Calculations on monoclinic Y6CP2S3 [C2/m] with MACE-MPA-0 (machine-learned potential) yield a polycrystalline shear modulus in the Voigt-Reuss-Hill approximation of 60.24 GPa, a polycrystalline Young's modulus (Hill) of 147.0 GPa, a ν_H of 0.221, a speed of sound (longitudinal, polycrystalline) of 6.040 km/s, an aggregate shear-wave velocity V_S of 3.617 km/s and a Debye temperature from elastic constants of 430.9 K.
Calculations on Au2AgCu2Zn2 [C2/m] with PET-OMat-S (machine-learned potential) yield a polycrystalline shear modulus in the Voigt-Reuss-Hill approximation of 25.94 GPa, a polycrystalline Young's modulus (Hill) of 72.28 GPa, a ν_H of 0.393, a speed of sound (longitudinal, polycrystalline) of 3.517 km/s, an aggregate shear-wave velocity V_S of 1.474 km/s and a Debye temperature from elastic constants of 200.8 K.
Calculations on rhombohedral mercury(II) chloride (HgCl2) [R-3m] with optB88-vdW yield a polycrystalline shear modulus in the Voigt-Reuss-Hill approximation of 9.37 GPa, a polycrystalline Young's modulus (Hill) of 24.94 GPa, a second-order elastic constant C11 of 49.57 GPa, a second-order elastic constant C12 of 24.44 GPa and a second-order elastic constant C13 of 15.07 GPa.
Calculations on hexagonal Zr3PtPdNiSi3 [P-62m] with MACE-MPA-0 (machine-learned potential) yield a polycrystalline shear modulus in the Voigt-Reuss-Hill approximation of 55.59 GPa, a polycrystalline Young's modulus (Hill) of 149.6 GPa, a second-order elastic constant C11 of 231.0 GPa, a second-order elastic constant C12 of 120.3 GPa, a second-order elastic constant C13 of 136.0 GPa and a second-order elastic constant C33 of 207.7 GPa.